Simulation summary

1. Mg2TaN3 in C2/c: M11-L average electron effective mass 0.70 m0
2. Ba2GaO3Cl in P4/nmm: PBEsol average electron effective mass 0.36 m0